DFT results

compound, space group, system, measured, theory, remark, computed energy gap [eV]
PbSr7O8, #225, -, -, HSE06, -, 3.83
Pt8Ir(110) slab, #139, 11.7 Å slab, -, HISS, -, 0.00
PdBaO3, #186, -, -, mBEEF, -, 2.32
CdInPSe, R3m, -, -, WC, -, 0.49
WTi2(110) slab, #139, 13.5 Å slab, -, HSE06, -, 0.00
Nb4AlB, P4/mcc, "(101) surface, 3.9 Å film", -, r²SCAN, -, 0.00
TaNbSi, -, "(110) film, about 9 Å thick ({112} on the underlying tetragonal axes), with W for the outermost Ta", -, AM05, -, 0.00
Zn2SrF6, #162, -, -, CAM-B3LYP, -, 10.17
CuY5Te4, #87, -, -, r2SCAN+SOC, -, 0.00
Ba2Cd2P2BrCl, Pm, -, -, HSE06+D3(BJ), -, 2.01
alpha-RuP4, P21/c, "(010) surface, 7.0 Å film", "bulk RuP4 (r, CdP4 type, P21/c): band gap 0.38 eV (powder, 300 to 500 K, thermal gap, twice the resistivity activation energy, resistivity vs temperature)", r2SCAN+rVV10, -, 0.21
MoTiC, -, "(110) thin film, thickness of about 8 Å, with substitution of the outermost Ti by Hf", -, HSE06, -, 0.00
CoNi, P-3m1, "(10-11) surface, 4.1 Å film", -, PBEsol, -, 0.00
In2AgNi(010) slab, #44, 6.5 Å slab, -, HSE06, -, 0.00
CuNi2Mn(100) slab, #139, 5.4 Å slab, -, HSE06, -, 0.00
ULa2O6, P-3m1, "(11-20) surface, 3.9 Å film", -, r2SCAN+rVV10, -, 2.25
Sn4TiS8Se2, #12, -, -, rev-vdW-DF2, doubtful: the gap is so narrow that the bands may be crossed or inverted, 0.07
sodium ozonide(010) slab, #44, 10.8 Å slab, -, HSE03, -, 0.00
NiS6F2, P-1, -, -, N12-SX, -, 2.71
IrBaAs2(100) slab, #63, 11.5 Å slab, -, HSE12, -, 0.00
Ir4Sb4SeS3, #146, -, -, PBEsol, -, 1.21
Sr4SeSI4, #12, -, -, HSE06+D3(BJ), -, 3.79
Nb2MgS4, #58, -, -, HISS, -, 1.07
Ge3SSeTe, #8, -, -, PBEsol, -, 0.25
hcp barium(10-10) slab, #194, 3.8 Å slab, "bulk Ba (bcc, Im-3m): band gap 0 eV (a metal, no gap)", HSE03, -, 0.00
CrNa2F4(010) slab, #14, 4.7 Å slab, -, HSE06, -, 3.50
indium bismuthide, -, "(010) thin film, around 8 Å in thickness, indices relative to the ordered structure's axes, outermost In exchanged for Al", -, r²SCAN, -, 0.00
PtSn2TaSe8, #6, "ultrathin sheet, 1-layer slab", -, HSE06+D3(BJ), -, 0.00
BaRh2Si2, P21/c, "(010) surface, 13.3 Å film", -, BEEF-vdW, -, 0.00
Ni4Pt2Mn, #2, -, -, HSE06, -, 0.00
Zn2Hg2CdTe5(100) slab, #119, 8.9 Å slab, -, r²SCAN, -, 1.24
AlZnCuNi(110) slab, #99, 8.2 Å slab, -, HISS, -, 0.00